| crystal | space group | method | magnetic moment [μB per atom] |
|---|---|---|---|
| KCrZrS4 | P2/m | r²SCAN+rVV10 | 0.00 |